First-principles data

monoclinic HfO2, Y–Mg complex (Y_Hf–Mg_Hf), charge 0, spin 1/2, about C1 symmetry, nucleus: O with 1 O at 1.32 Å, 1 Hf at 2.26 Å and 1 Y at 2.39 Å, 1.32 Å from the atom with the most spin by hybrid DFT (HSE06) (remark: the sign means little, as η is near 1) → quadrupolar coupling constant χ of oxygen-17 -14.6 MHz, asymmetry parameter of the electric-field-gradient (EFG) tensor 0.94